With PET-MAD-S 1.6 (machine-learned potential), we obtain for Mg substituting for In (next to 4 Ga and 8 In) in In6GaBi (P4/mmm) (1 in 24) a substitution energy of -0.32 eV.

Calculations on Zr replacing La (Zr_La) (site 3 of 5) in Ga1 In3 La12 (P4/mmm) (1 in 24) with PBEsol yield a substitution energy of 0.58 eV.

With LDA, we obtain for Pt replacing Co (Pt_Co) in L12 VCo3 (1 in 24) (remark: doubtful: it includes the strain energy of another functional's geometry) a substitution energy of -0.18 eV.

Calculations on Br replacing I (Br_I) (site 2 of 4) in I4 Ra1 (P-1) (1 in 24) with PET-MAD-S 1.6+D3(BJ) (machine-learned potential) yield a substitution energy of -0.54 eV.

Calculations on Re substituting for Sn in CaSnO3 (R-3) (1 in 8) with PET-OMat-S (machine-learned potential) yield a substitution energy of 1.84 eV.

Calculations on Hg substituting for Al in MgAg6Al (P4/mmm) (1 in 4) with LDA (remark: doubtful: it includes the strain energy of another functional's geometry) yield a substitution energy of 0.41 eV.

With rVV10, we obtain for Se substituting for Te (3-fold site) in Sn2Te3 (R-3m) (1 in 21) a substitution energy of -0.23 eV.

With optPBE-vdW, we obtain for P replacing O (P_O) (2-fold site) in CuSiO3 (copper(II) metasilicate) (Pmma) (1 in 18) (remark: not the ground state; doubtful: it includes the strain energy of another functional's geometry) a substitution energy of 5.71 eV.

With N12, we obtain for Sn substituting for Ga (site 2 of 3) in Ga2AlSb3 (Pmm2) (1 in 8) (remark: doubtful) a substitution energy of 0.72 eV.

Calculations on B replacing C (B_C) (site 2 of 7) in C7 Ge1 Si6 Sn2 (Cm) (1 in 14) with r2SCAN yield a substitution energy of 0.05 eV.

Calculations on Al substituting for Cd in CuCd2GaTe4 (I-42m) (1 in 8) with PET-MAD-S 1.6 (machine-learned potential) yield a substitution energy of 0.22 eV.

With r2SCAN+SOC, we obtain for Al replacing Ge (Al_Ge) in Ba1 Ge1 Pt1 Sr1 (R3m) (1 in 7) a substitution energy of 0.31 eV.

With HSE06, we obtain for Zn replacing In (Zn_In) in Ga1 In1 Mg1 O4 (Imma) (1 in 4) (remark: doubtful: it includes the strain energy of another functional's geometry) a substitution energy of 2.52 eV.

With PBEsol, we obtain for Ti replacing Te (Ti_Te) in beta-tellurium(VI) oxide (1 in 8) a substitution energy of -2.82 eV.

With PET-MAD-S 1.6 (machine-learned potential), we obtain for Ta substituting for Zr in Zr2TiIr2In3 (Amm2) (1 in 6) a substitution energy of 1.37 eV.

Calculations on Sb substituting for Se (site 1 of 4) in TaMoS2Se2 (P3m1) (1 in 12) with rVV10 yield a substitution energy of 1.80 eV.